DFT results

| compound | symmetry | theory | remark | average volume per atom [Å³ per atom] |
|---|---|---|---|---|
| Mn6SiGe | P4/mmm | GGA-PBEsol | doubtful | 11.1 |
| V3AlO6 | Cm | GGA-PBEsol | - | 9.7 |
| BaSrCa4O6 | C2/m | rigid-ion Morse (force field) | - | 15.1 |
| Ta2Ti3WRu6 | Immm | PET-OMat-S (machine-learned potential) | - | 15.2 |
| Sn5PbSe6 | C2/m | GGA-PBEsol | - | 26.7 |
| SrRhO6I | P312 | MACE-MPA-0 (machine-learned potential) | - | 14.8 |
| MoCr4V4 | Cm | vdW-DF2 | - | 13.4 |
| ScLu3C2F4 | Cm | PET-MAD-S 1.6+D3(BJ) (machine-learned potential) | - | 13.2 |
| Al10NiCo3Ti2 | Amm2 | EAM (force field) | doubtful: it relaxed to a cell whose proportions differ from the given one's by over 8% | 15.4 |
| Ni2Cu2RhTa | Imm2 | r2SCAN+rVV10 | - | 12.1 |
| Cd2Zn3S3Se2 | R3m | GGA-PBEsol | - | 22.6 |
| Pt2W | P6/mmm | GGA-PBEsol | - | 15.2 |